Calculated properties

| compound | symmetry | case | theory | remark | formation energy with Fermi level at valence band top (charge +2) [eV] | formation energy with Fermi level at valence band top (charge +1) [eV] | formation energy with Fermi level at valence band top (charge 0) [eV] | formation energy with Fermi level at valence band top (charge -1) [eV] | formation energy with Fermi level at valence band top (charge -2) [eV] | formation energy with Fermi level at valence band top (charge -3) [eV] |
|---|---|---|---|---|---|---|---|---|---|---|
| ordered Hf0.5Zr0.5O2 | P-1, no. 2 | Rh substituting for Hf (Rh_Hf), ordered alloy, under the most favorable growth conditions for the defect, Δμ_Rh = -0.32 eV and Δμ_Hf = -8.85 eV relative to the elemental phases | r²SCAN with HSE06 band edges | not checked against measurements | -0.13 | 0.49 | 1.72 | 3.69 | 7.80 | 11.79 |